ωB97M-V/SMD//B3LYP-D4 with no outer waters gives aqueous [Sr(C6H6O7)(H2O)6] (dodecahedral, singlet, ligand bound by 2 carboxyl O, protonated at alcohol O and carboxyl O; ligand, in any protonation state: citrate) a lowest Wiberg bond order from Sr to the ligand's carboxyl O of 0.05, a highest Wiberg bond order from Sr to the ligand's carboxyl O of 0.07, a lowest Wiberg bond order from Sr to water of 0.04 and a highest Wiberg bond order from Sr to water of 0.05.